(11-20) intermetallic CoNi2Cu surface in R-3m, #166, 7.4-Å-thick slab; HSE06; work function Φ 4.07 eV
LaPd2Au in Pmma, (001) surface, 6.8 Å film; r2SCAN; work function Φ 3.75 eV